Relaxed structures from a DFT study of the reaction MoBr* → Mo* + Br* on Si-terminated Mo3Si(110) precovered with 14.8 Si per nm²

They can include metastable forms and reference structures, such as a clean host or a free molecule. Learned potentials proposed many of the starting structures, and made any amorphous part.

A slab (Mo48Si44), relaxed in rev-vdW-DF2 with the first 32 atoms held:
92
Lattice="11.9807 0 0 -3.9936 11.2955 0 0 0 25" pbc="T T F"
Si 5.99 0 6
Si 9.984 1.412 6
Si 1.997 2.824 6
Si 5.99 4.236 6
Si -1.997 5.648 6
Si 1.997 7.06 6
Si 5.99 8.472 6
Si -1.997 9.884 6
Mo 0.499 0.706 6.865
Mo 3.494 0.706 6.865
Mo -0.499 3.53 6.865
Mo 8.486 3.53 6.865
Mo 4.493 6.354 6.865
Mo 7.488 6.354 6.865
Mo 0.499 9.178 6.865
Mo 3.494 9.178 6.865
Mo 7.987 0.706 7.729
Mo 5.99 2.118 7.729
Mo 3.994 3.53 7.729
Mo 1.997 4.942 7.729
Mo 0 6.354 7.729
Mo -1.997 7.766 7.729
Mo 7.987 9.178 7.729
Mo 5.99 10.589 7.729
Mo 1.498 2.118 8.594
Mo 10.483 2.118 8.594
Mo 6.489 4.942 8.594
Mo 9.485 4.942 8.594
Mo 2.496 7.766 8.594
Mo 5.491 7.766 8.594
Mo -1.498 10.589 8.594
Mo 1.498 10.589 8.594
Si 11.975 0.002 9.441
Si 3.982 1.4 9.438
Si 4.005 5.66 9.439
Si 7.993 7.058 9.44
Si -0.002 8.49 9.445
Si 3.996 9.865 9.445
Si 7.993 2.825 9.468
Si -0.006 4.235 9.468
Mo 9.43 0.661 10.289
Mo 6.524 0.754 10.327
Mo 5.474 3.485 10.312
Mo 2.514 3.575 10.312
Mo 1.464 6.305 10.328
Mo -1.442 6.399 10.289
Mo -2.527 9.125 10.312
Mo 6.521 9.231 10.312
Mo 1.997 9.178 11.089
Mo 1.976 0.683 11.154
Mo 0.008 2.112 11.152
Mo 9.984 3.53 11.177
Mo 7.979 4.948 11.152
Mo 6.011 6.376 11.154
Mo 3.983 7.76 11.196
Mo 0.01 10.595 11.197
Mo 4.375 2.002 12.089
Mo 3.612 5.057 12.091
Mo 8.358 7.66 12.155
Mo -0.427 7.876 12.16
Mo 4.422 10.478 12.161
Mo 7.617 10.694 12.154
Mo 7.511 2.209 12.251
Mo 0.477 4.851 12.253
Si 6.098 0.06 12.745
Si 9.975 1.272 12.652
Si -1.986 5.787 12.652
Si 1.891 6.999 12.745
Si 6.049 8.611 12.726
Si -2.057 9.741 12.73
Si 2.089 2.945 12.767
Si 5.898 4.113 12.767
Si 3.081 0.484 13.647
Si 4.911 6.573 13.648
Si 3.106 8.836 13.605
Si 0.884 9.523 13.607
Si 0.723 1.188 13.667
Si -0.812 3.211 13.686
Si 8.803 3.846 13.687
Si 7.266 5.87 13.667
Si 5.729 1.833 14.328
Si 3.991 3.525 14.303
Si 2.261 5.23 14.331
Si 7.978 9.173 14.318
Si 8.758 0.411 14.485
Si -0.767 6.643 14.485
Si -1.048 9.087 14.845
Si 5.04 9.26 14.843
Si 11.191 0.003 15.004
Si 8.779 7.055 15.003
Si 7.766 2.396 15.323
Si 0.224 4.66 15.323
